Formula; Symmetry; System; Method; Remark; Result; measured
orthorhombic Ni8MoV; Pmmm; -; DFT (r2SCAN); -; volume per atom 11 A^3/atom; -
SrAg2Ga3; P6/mmm; -; AM05; doubtful: it includes the strain energy of another functional's geometry; formation energy -0.3 eV atom⁻¹; -
monoclinic Hg3Cd3SSe5; Cm; -; DFT-PBEsol; -; volume per atom 28 A^3/atom; -
orthorhombic Al6Rh2IrCo2Ru; Pmm2; ordered, space group Pmm2, 33% unlike pairs; DFT-PBEsol; -; density of states N(E) averaged over approximately EF ± 0.4 eV 0.301 states/eV per atom; -
trigonal PbHgS; P3m1; -; DFT (r2SCAN); doubtful: it includes the strain energy of another functional's geometry; formation energy -0.3 eV atom⁻¹; -
HfMo2Si2C5; P3m1; -; OFR2; -; density of states N(E) averaged over approximately EF ± 0.2 eV 0.194 states/eV per atom; -
monoclinic Ni3Ir7; C2/m; (001) in-plane biaxial strain of +0.75%; BEEF-vdW; doubtful; total magnetic moment per atom 0.2 μB per atom; -
rhombohedral MoRaF6; R-3m; (11-20) in-plane biaxial strain of +2%; hybrid DFT (HSE06); -; largest atomic spin magnetic moment 1.727 Bohr magnetons; -
trigonal Fe2YC6; P-31m; -; DFT-PBEsol; doubtful: the cell's symmetry or starting geometry may have kept it from a lower structure; "ρ 4.178 g/cc; mean NN distance 1.658 Å; unit-cell edge length a 5.973 Å; c-axis lattice parameter 3.508 Å; average nearest-neighbor distance at the 2-coordinate C site 1.632 Å"; -
tetragonal Li8Si; I4/mmm; -; vdW-DF; doubtful: the k-mesh, or the interpolation on it, may be too coarse; density of states N(E) averaged over approximately EF ± 0.2 eV 0.312 states/eV per atom; -
CoPt3; Pm-3m; +0.75% uniaxial strain along [110]; BEEF-vdW; -; "largest atomic spin magnetic moment 2.044 Bohr magnetons; applied uniaxial stress (σ > 0 for tension) 1.659 GPa"; unstrained CoPt3 (Cu3Au type, Pm-3m): ordered moment 1.64 μB (for Co, atomically ordered)
tetragonal LuY4P5; I4/m; biaxially strained by +3% in the (001) plane, cell otherwise fixed; DFT-PBEsol; -; "optical reflectance for 589 nm light 37.91 %; n at 589 nm 3.225; extinction coefficient κ (λ = 589 nm) 1.711; n at 193 nm 1.614; extinction coefficient κ (λ = 193 nm) 2.288"; -
tetragonal K2GeBr4; I4/mmm; -; PET-MAD-S 1.6 (machine-learned potential); -; K0 19 GPa; -
ScZr2NbC4; P-1; -; DFT-PBEsol; -; formation energy -0.8 eV atom⁻¹; -
rhombohedral CuYF6; R-3; -; PBEsol+U; doubtful; electron band mass 2.11 m₀; -
Pt5NiSi6; C2/m; -; DFT (r2SCAN); doubtful: it includes the strain energy of another functional's geometry; formation energy -0.5 eV atom⁻¹; -
monoclinic W2Ca2N5; C2/m; -; DFT (r2SCAN); -; density of states N(E) averaged over approximately EF ± 0.2 eV 0.175 states/eV per atom; -
monoclinic InAgMgTe3; Cm; -; DFT (r2SCAN); -; electron band mass 0.12 m₀; -
monoclinic AuNaSe2; C2/m; -; hybrid DFT (HSE06); -; density of states N(E) averaged over approximately EF ± 0.2 eV 0.091 states/eV per atom; -
orthorhombic Sn3HfO8; Cmmm; (100) in-plane biaxial strain of -1.5%; DFT-PBEsol; -; "unit-cell edge length a 6.804 Å; unit-cell parameter b 6.678 Å; c-axis lattice parameter 6.331 Å; ρ 7.649 g/cc; mean NN distance 2.048 Å; shortest Hf–neighbor distance in the first coordination shell 2.041 Å"; -
CaSeO3; P21/c; -0.75% biaxial strain in the (010) plane; DFT (LDA); -; calculated bandgap energy 4.3 eV; -
MoW3S7Te; P3m1; -; r2SCAN+D3(BJ); -; formation energy -0.9 eV atom⁻¹; -
tetragonal Ge3SnSe2Te2; P4/mmm; -; mBEEF; doubtful: it includes the strain energy of another functional's geometry; formation energy 0.0 eV atom⁻¹; -
orthorhombic Pt2FeCr; Pmma; -; DFT-PBEsol; doubtful; "ρ 15.73 g/cc; mean NN distance 2.611 Å"; -